According to DFT-HSE06, TiIrAgCu [#216] (lattice fixed to that of TiIrPdCu) has a N(E) within ~0.2 eV of E_F of 0.502 states/eV per atom and a mean Fermi speed of 5.285 10⁵ m/s.
At the N12 level, La2YCu3O6 [#12] (remark: doubtful: it includes the strain energy of another functional's geometry) shows a formation energy from the elements of -2.3 eV/atom.
At the DFT-HSE06 level, Sn4PbSeTe4 [#160] shows a V/N of 32 Å3/atom.
At the r2SCAN+D3(BJ) level, TiSTe [#187] (remark: without LO-TO splitting) shows a highest optical phonon frequency at Γ of 364 cm^-1.